DFT results

OH-terminated amorphous HfO2 (6.7 OH nm⁻²), HfCl4 adsorbed on a full inhibitor layer of CF3COOH (bound by CF3COOH + OH* → C2O2F3* + H2O; 4.2 per nm²), supercell area of 1.19 nm²; ωB97M-V//r2SCAN+rVV10 (remark: not checked against measurements; one patch of a glass that a learned potential made); molecular adsorption energy (negative if bound) -0.56 eV